Simulation summary

When AlN incorporating 2% GaN and 10^15.2 magnesium atoms per cm³, grown at 1250 °C with anion share 1 under a hydrogen pressure of 10^0 bar and subsequently heat-treated at 1250 °C is calculated with HSE (33% exact exchange) (remark: hydrogen from H2 or its compound with the anion, whichever gives it the lower chemical potential), the acceptor ionization energy EA is 0.900 eV.

We ran DFT (PBE) on inverse perovskite Ba3OPb (Pm-3m, No. 221) and found that its net magnetization is 0.00 μB per atom.

We ran r²SCAN+rVV10 on IO6RbSb4 (P6/mmm, No. 191) and found that its density is 4.90 g/cm³, its energy above the convex hull of competing phases is 42 meV/atom and its atomization energy per atom is 4.00 eV per atom.

When Sn dissolved in Ag at 500°C under +0.9 GPa is calculated with our DFT code (LDA) (remark: positive pressure is hydrostatic tension), the solute–vacancy exchange barrier is 0.517 eV, the relaxation volume V_rel of the solute atom is 5.85 Å^3, the activation energy of diffusion of the solute is 1.59 eV and the base-10 logarithm of the solute diffusivity D in cm²/s is -12.25.

We ran r2SCAN meta-GGA on the (001) surface of BaCo2Ge2 (I4/mmm) (no spin) and found that its electron work function is 1.50 eV.

We ran r2SCAN meta-GGA on rubidium thallium magnesium fluoride (RbTlMg2F6) (Fm-3m, No. 225) and found that its self-trapping energy of the hole polaron is 0.97 eV and its position of the hole polaron level relative to the valence band edge is 2.41 eV.

We ran DFT (PBEsol) on 9 µm of 4H-BP, doped to 2e15 cm⁻³ and found that its formation enthalpy from the binaries is 2.0 meV/atom.

We ran r2SCAN meta-GGA on Pb4OF6 (P42/nmc) and found that its density is 7.62 g/cm³, its energy above the convex hull of competing phases is 71 meV/atom and its atomization energy per atom is 4.02 eV per atom.

We ran vdW-DF-cx on calcite-type BInO3 and found that its net magnetization is 0.00 μB per atom.

When 3R-AgGaO2 is calculated with r2SCAN meta-GGA, the net magnetization is 0.00 μB per atom.

When the (10-11) surface of ThBe2 intermetallic (P6/mmm, No. 191) is calculated with r2SCAN meta-GGA, the surface energy is 1.29 J/m2.

We ran r2SCAN meta-GGA on sodium aluminum titanium oxide (NaAlTi2O6) (R-3, No. 148) and found that its formation enthalpy is -3.10 eV per atom.

We ran r2SCAN meta-GGA on fluorite-type H2Sc and found that its formation enthalpy is -0.75 eV per atom. As measured, it has a formation enthalpy of -200.4 kJ/mol, or -0.6923 eV/atom (CaF2 type, 298 K).

When the (010) surface of molybdenum gallium boride (Mo2Ga3B2) (Cmmm, No. 65) (another termination) is calculated with r²SCAN+rVV10, the surface energy is 0.81 J/m2.

When Y3Ni2PdTl3 intermetallic (Cmcm, No. 63) is calculated with r2SCAN meta-GGA, the calculated E_gap is 0.00 eV.

When WS2:Nb (N_Nb = 10^20.6 cm⁻³, T_growth = 800 °C, anion share = 1) is calculated with VASP (PBEsol with hybrid band edges) (remark: in holes, at the solubility limit), the log10 of the maximum achievable doping in cm⁻³ is 19.61.

When Pd4In (I4/m) is calculated with r2SCAN meta-GGA, the cell volume per atom is 15.7 Å3/atom.

When Na2O6SnTe (R3, No. 146) is calculated with r²SCAN+rVV10, the formation enthalpy is -1.74 eV per atom.

We ran r²SCAN+rVV10 on the (001) surface of thallium silver telluride (TlAg3Te2) (C2/m, No. 12) and found that its surface energy is 0.25 J/m2.

We ran r2SCAN meta-GGA on potassium lead oxide (K2PbO2) (P-1, No. 2) and found that its cell volume per atom is 22.5 Å3/atom.

When CuSb2Se4 (P-3m1, No. 164) is calculated with DFT (PBE), the formation enthalpy is -0.21 eV per atom.

When the (210) surface of ordered Ba0.5Sr0.5Ir2 (F-43m, No. 216) is calculated with DFT (PBE), the surface energy is 1.01 J/m2.

When ordered ZnZr0.5Ti0.5N2 (Pm, No. 6) is calculated with HSE06+D3, the formation enthalpy is -1.02 eV per atom.

We ran DFT (PBE) on CsPt2 (P6/mmm) and found that its cell volume per atom is 31.3 Å3/atom.

When pyrochlore Y2Ge2O7 (Fd-3m) is calculated with HSE06 hybrid DFT, the calculated E_gap is 5.19 eV.

When NaVN2 (P4/nmm) is calculated with HSE06 with spin-orbit coupling, the calculated E_gap is 0.80 eV.

When CsF5Te (Pnma, No. 62) is calculated with DD-r²SCANH with spin-orbit coupling, the calculated E_gap is 9.22 eV.

When a crystal of WSe2 with niobium doping of 10^20.5 per cm³, thermally annealed at 800 °C following 1000 °C growth at anion share 0.5 under hydrogen at 10^−1.5 bar is calculated with VASP (PBEsol with hybrid band edges), the log10 p (cm^-3) is 20.50, the acceptor ionization energy EA is 0.139 eV, the log₁₀ solid solubility (cm⁻³) is 20.80 and the dopant supersaturation is -0.172 eV.

When ThTe (Pm-3m) (face: (1 0 0)) is calculated with r²SCAN, with faces that PET-OMat relaxed and DFT didn't, the nanoparticle formation energy at a size of 5 nm, from slabs relaxed only with a machine-learned interatomic potential is -1.090 eV per atom.

When lead tantalum fluoride (PbTaF9) (C2/c, No. 15) is calculated with optB86b-vdW, the calculated E_gap is 1.21 eV.

We ran r2SCAN meta-GGA on barium aluminum selenide (BaAl2Se4) (Cccm, No. 66) and found that its ε_elec from r2SCAN is 4.68.

We ran r2SCAN meta-GGA on CaNi3 (R-3m) and found that its density is 6.33 g/cm³, its energy above the convex hull of competing phases is -4 meV/atom, its atomization energy per atom is 4.13 eV per atom and its total density of states (TDOS) at EF is 0.69 per eV per atom.